{"compound": "Mg3BN3 (magnesium boron nitride)", "space_group": "P63/mmc, hexagonal", "system": "Se-for-B substitution (Se_B), 1 in 8", "method": "DFT-LDA", "calculated largest gap near E_F [eV]": 0.628, "calculated electronic gap between occupied and empty levels [eV]": 0.215}
{"compound": "NbCl2BrI", "space_group": "Immm, orthorhombic", "system": "S-for-Cl substitution (S_Cl), 1 in 12", "method": "GW (G0W0 from r2SCAN)", "calculated largest gap near E_F [eV]": 1.690, "calculated electronic gap between occupied and empty levels [eV]": 1.690}
{"compound": "HMnCl3", "space_group": "P-1, triclinic", "system": "neutral Cl vacancy (V_Cl) (site 1 of 3), 30-atom cell", "method": "HSE06 hybrid DFT", "remark": "not the ground state", "calculated largest gap near E_F [eV]": 2.906, "calculated electronic gap between occupied and empty levels [eV]": 2.906, "cell spin magnetic moment [μB]": 29, "largest single-site spin moment (m_max) [μB]": 4.587}
{"compound": "fergusonite yttrium orthovanadate", "system": "Nb-for-Y substitution (Nb_Y), 1 in 4", "method": "HSE06 hybrid DFT", "remark": "doubtful", "calculated largest gap near E_F [eV]": 2.009, "observed": "undoped YVO4 (I41/amd): band gap = 3.5 eV"}
{"compound": "Cd5ZnSe4Te2", "space_group": "Cm, monoclinic", "system": "neutral Cd vacancy (V_Cd) (site 5 of 5), 36-atom cell", "method": "HSE06 hybrid DFT", "calculated largest gap near E_F [eV]": 1.427, "calculated electronic gap between occupied and empty levels [eV]": 0.000}
{"compound": "Na2YScSe4", "space_group": "P2/m, monoclinic", "system": "neutral Y on the Na site (Y_Na) (site 1 of 2), 32-atom cell", "method": "r2SCAN+D3(BJ)", "calculated largest gap near E_F [eV]": 1.717, "calculated electronic gap between occupied and empty levels [eV]": 0.000}
{"compound": "Ga8P5As3", "space_group": "P3m1", "system": "Ge substituting for Ga (site 2 of 8), 1 in 24", "method": "HSE06 hybrid DFT", "calculated largest gap near E_F [eV]": 0.976, "calculated electronic gap between occupied and empty levels [eV]": 0.000}
{"compound": "wolframite-type indium niobate", "system": "Ge-for-In substitution (Ge_In), 1 in 4", "method": "r2SCAN+rVV10", "calculated largest gap near E_F [eV]": 3.225, "calculated electronic gap between occupied and empty levels [eV]": 0.000}
{"compound": "GeS2", "space_group": "Fdd2", "method": "r2SCAN meta-GGA", "calculated largest gap near E_F [eV]": 2.826, "calculated electronic gap between occupied and empty levels [eV]": 2.826, "observed": "GeS2 (amorphous): optical gap = 3.07 eV (298 K, Tauc gap)"}
{"compound": "Hg4Zn3Te7", "space_group": "Cm, monoclinic", "system": "In-for-Hg substitution (In_Hg) (site 4 of 4), 1 in 12", "method": "HSE06 hybrid DFT", "calculated largest gap near E_F [eV]": 0.344, "calculated electronic gap between occupied and empty levels [eV]": 0.000}
{"compound": "BaAg2F8", "space_group": "I422", "system": "neutral O interstitial, 33-atom cell", "method": "PBE0-1/3", "calculated largest gap near E_F [eV]": 4.826, "calculated electronic gap between occupied and empty levels [eV]": 4.826}
{"compound": "Hg2Zn3S3Se2", "space_group": "R3m, rhombohedral", "system": "Br-for-Se substitution (Br_Se) (site 1 of 2), 1 in 8", "method": "HSE06 hybrid DFT", "calculated largest gap near E_F [eV]": 0.468, "calculated electronic gap between occupied and empty levels [eV]": 0.000}
{"compound": "In5GaAlP7", "space_group": "R3m", "system": "neutral Al-on-P antisite (site 3 of 7), 42-atom cell", "method": "AK13", "remark": "doubtful", "calculated largest gap near E_F [eV]": 0.296}
{"compound": "MgInSiN3", "space_group": "Cc, monoclinic", "system": "Ge-for-Si substitution (Ge_Si), 1 in 8", "method": "DFT-LDA", "calculated largest gap near E_F [eV]": 2.017, "calculated electronic gap between occupied and empty levels [eV]": 2.017}
{"compound": "TiSi2C3", "space_group": "Cm, monoclinic", "method": "r2SCAN meta-GGA", "calculated largest gap near E_F [eV]": 1.772, "calculated electronic gap between occupied and empty levels [eV]": 1.772}
{"compound": "Pd3NiS4", "space_group": "P42/m, tetragonal", "method": "HSE06 hybrid DFT", "calculated largest gap near E_F [eV]": 1.051, "calculated electronic gap between occupied and empty levels [eV]": 1.051}
{"compound": "Ag2ZnSnS4", "space_group": "I-42m", "system": "Te substituting for S, 1 in 16", "method": "HSE06 hybrid DFT", "calculated largest gap near E_F [eV]": 0.983, "calculated electronic gap between occupied and empty levels [eV]": 0.983}
{"compound": "wurtzite-stannite Cu2CdSiS4", "method": "HSE06 hybrid DFT", "calculated largest gap near E_F [eV]": 2.377, "calculated electronic gap between occupied and empty levels [eV]": 2.377, "observed": "band gap = 2.45 eV (orthorhombic)"}
{"compound": "SrH2PbO2Br2", "space_group": "Cm, monoclinic", "system": "N-for-O substitution (N_O) (2-fold site), 1 in 16", "method": "r2SCAN+rVV10", "remark": "doubtful", "calculated largest gap near E_F [eV]": 2.153}
{"compound": "RbBeI3", "space_group": "C2/m, monoclinic", "method": "HSE06 hybrid DFT", "calculated largest gap near E_F [eV]": 4.923, "calculated electronic gap between occupied and empty levels [eV]": 4.923}
{"compound": "BaTiO3 (barium titanate)", "space_group": "Amm2, orthorhombic", "system": "neutral Ba vacancy (V_Ba), 30-atom cell", "method": "HSE06 hybrid DFT", "calculated largest gap near E_F [eV]": 2.508, "calculated electronic gap between occupied and empty levels [eV]": 0.000, "cell spin magnetic moment [μB]": 2, "largest single-site spin moment (m_max) [μB]": 0.614, "observed": "undoped BaTiO3 (perovskite, P4mm): band gap = 3.3 eV (approximate)"}
{"compound": "distorted perovskite calcium hafnium sulfide", "method": "DFT (PBEsol)", "calculated largest gap near E_F [eV]": 1.380, "calculated electronic gap between occupied and empty levels [eV]": 1.380}
{"compound": "BeHg3S4", "space_group": "I-42m, tetragonal", "system": "Cd-for-Hg substitution (Cd_Hg) (site 1 of 2), 1 in 24", "method": "M06", "calculated largest gap near E_F [eV]": 2.314, "calculated electronic gap between occupied and empty levels [eV]": 2.314}
{"compound": "Zn4STe3", "space_group": "P3m1, trigonal", "system": "Au-for-Zn substitution (Au_Zn) (site 4 of 4), 1 in 16", "method": "HSE06 hybrid DFT", "remark": "doubtful", "calculated largest gap near E_F [eV]": 0.913, "cell spin magnetic moment [μB]": 0.000, "largest single-site spin moment (m_max) [μB]": 0.000}